a-InGaZnO<sub>4</sub> obtained at a quenching rate of 270 K ps⁻¹, Ga atom (bonded to 4 O; 3.97 Å from the defect) (the lower in coupling of 2 such) at interstitial H (charge -1; as H on metal; nearest metals Zn at 1.6 Å, In at 1.8 Å, Ga at 2.5 Å, Zn at 3.0 Å and In at 3.2 Å) by DFT (r2SCAN) (remark: such values missed their lab check; a learned potential made the glass; usually not the lowest form at this charge) => C_Q (e²qQ/h) of ⁷¹Ga -16.9 MHz, quadrupolar asymmetry 0.61